crystal & symmetry & functional & result \\
\hline
MnAgK$_2$Br$_5$ & No. 36 & r2SCAN+U+rVV10 shifted to the HSE06 gap & refractive index for 589 nm light polarised parallel to the a-axis 1.88; b-axis refractive index at 589 nm 1.88; c-axis refractive index at 589 nm 1.87 \\
WPuO$_6$ & No. 148 & r2SCAN shifted to the HSE06 gap & ordinary index n$_o$ at 589 nm (E ⊥ c) 2.85; c-axis refractive index at 589 nm 2.78 \\